Computed values

hexagonal TaNiGe (P-6m2, no. 187) by DFT-PBEsol -> density of states N(E) averaged over approximately E$_F$ ± 0.2 eV 0.668 states/eV per atom, average v$_F$ 2.231 10⁵ m/s, polycrystalline shear modulus in the Voigt-Reuss-Hill approximation 85.04 GPa, aggregate Young's modulus Y (VRH) 225.2 GPa, C$_{11}$ 335.3 GPa, C$_{12}$ 170.3 GPa
tetragonal CaMgZn$_2$Al (I-4m2, no. 119), +1.5% equibiaxial strain in (001), other strain components zero by DFT-PBEsol -> density of states N(E) averaged over approximately E$_F$ ± 0.2 eV 0.496 states/eV per atom, strain energy per atom 3.297 meV/atom, mean in-plane normal stress in the tension-positive convention 1.665 GPa
kesterite-type Cu$_2$NiGeS$_4$ by DFT-PBEsol -> density of states N(E) averaged over approximately E$_F$ ± 0.2 eV 0.720 states/eV per atom
orthorhombic Al$_5$NAs$_4$ (Imm2, no. 44) by optB86b-vdW -> density of states N(E) averaged over approximately E$_F$ ± 0.2 eV 0.013 states/eV per atom
hexagonal NiNbP$_2$ (P6$_3$/mmc, no. 194) by vdW-DF2 -> density of states N(E) averaged over approximately E$_F$ ± 0.2 eV 0.487 states/eV per atom
tetragonal ScNiC$_2$ (P4/nmm, no. 129) by r2SCAN+rVV10 -> density of states N(E) averaged over approximately E$_F$ ± 0.2 eV 0.392 states/eV per atom
rhombohedral AlB$_4$Sb$_5$ (R3m, no. 160) by DFT-HSE06 -> density of states N(E) averaged over approximately E$_F$ ± 0.2 eV 0.062 states/eV per atom
MgYNi4 (F-43m) by DFT (LDA) -> density of states N(E) averaged over approximately E$_F$ ± 0.2 eV 0.823 states/eV per atom
tetragonal Ti$_2$NiAg (P4/mmm, no. 123) by PBEsol+SOC -> density of states N(E) averaged over approximately E$_F$ ± 0.2 eV 1.248 states/eV per atom
hexagonal MgScAu$_2$Si$_2$ (P-6m2, no. 187) by r2SCAN-L -> density of states N(E) averaged over approximately E$_F$ ± 0.2 eV 0.337 states/eV per atom
PdIn4Sb (C2/m) by optB86b-vdW -> density of states N(E) averaged over approximately E$_F$ ± 0.2 eV 0.435 states/eV per atom
tetragonal TiPt$_2$Cu (I4/mmm, no. 139) by AM05 -> density of states N(E) averaged over approximately E$_F$ ± 0.2 eV 0.433 states/eV per atom, average v$_F$ 4.913 10⁵ m/s
monoclinic YVOSe$_2$ (C2/m, no. 12), at p = 5 GPa by DFT (LDA) -> density of states N(E) averaged over approximately E$_F$ ± 0.2 eV 0.805 states/eV per atom, spin polarisation of the electronic states near the Fermi level 92.27 %, largest local magnetic moment (spin contribution) 1.779 μ_B
tetragonal Ru$_3$CuAl$_2$ (P4/mmm, no. 123) by optB86b-vdW -> density of states N(E) averaged over approximately E$_F$ ± 0.2 eV 1.140 states/eV per atom
TaAl3 (P4/mmm) by DFT-r2SCAN -> density of states N(E) averaged over approximately E$_F$ ± 0.2 eV 0.374 states/eV per atom, average v$_F$ 6.514 10⁵ m/s, polycrystalline shear modulus in the Voigt-Reuss-Hill approximation 49.37 GPa, aggregate Young's modulus Y (VRH) 130.2 GPa, C$_{11}$ 277.9 GPa, C$_{12}$ 59.50 GPa
tetragonal ZrNiCuSi$_2$ (I-4m2, no. 119), uniaxial strain ε = +1.2% along [100] by DFT-HSE06 -> density of states N(E) averaged over approximately E$_F$ ± 0.2 eV 0.196 states/eV per atom, strain energy per atom 1.189 meV/atom, uniaxial stress σ (positive in tension) 2.437 GPa
MoSi2-type Au2Al (I4/mmm), +1% biaxial strain in the (001) plane, other dimensions held by PBEsol+SOC -> density of states N(E) averaged over approximately E$_F$ ± 0.2 eV 0.250 states/eV per atom, average v$_F$ 10.95 10⁵ m/s, strain energy per atom 3.123 meV/atom, mean in-plane normal stress in the tension-positive convention 3.009 GPa
tetragonal LaTiNiAs$_2$ (I-4m2, no. 119) by DFT (LDA) -> density of states N(E) averaged over approximately E$_F$ ± 0.2 eV 0.972 states/eV per atom
rhombohedral Hf$_2$ZnN (R-3m, no. 166) by DFT-HSE06 -> density of states N(E) averaged over approximately E$_F$ ± 0.2 eV 0.287 states/eV per atom, average v$_F$ 6.107 10⁵ m/s
B19 WIr (Pmma), -0.8% biaxial strain in the (001) plane by DFT-HSE06 -> density of states N(E) averaged over approximately E$_F$ ± 0.2 eV 0.489 states/eV per atom, average v$_F$ 6.521 10⁵ m/s, strain energy per atom 5.112 meV/atom, mean in-plane normal stress in the tension-positive convention -6.866 GPa
HfTi2ZrN4 (P3m1) by DFT-r2SCAN -> density of states N(E) averaged over approximately E$_F$ ± 0.2 eV 0.337 states/eV per atom
trigonal ScPd$_2$InGa$_2$ (P-3m1, no. 164) by DFT-PBEsol -> density of states N(E) averaged over approximately E$_F$ ± 0.2 eV 0.497 states/eV per atom, polycrystalline shear modulus in the Voigt-Reuss-Hill approximation 31.24 GPa, aggregate Young's modulus Y (VRH) 85.57 GPa, C$_{11}$ 192.1 GPa, C$_{12}$ 110.5 GPa, C$_{13}$ 70.01 GPa
SrCa (R-3m), on the lattice of BaCa by DFT-HSE06 -> density of states N(E) averaged over approximately E$_F$ ± 0.2 eV 1.176 states/eV per atom, average v$_F$ 4.536 10⁵ m/s
Mg3Y (Pm-3m) by DFT-HSE06 -> density of states N(E) averaged over approximately E$_F$ ± 0.2 eV 0.579 states/eV per atom, average v$_F$ 7.013 10⁵ m/s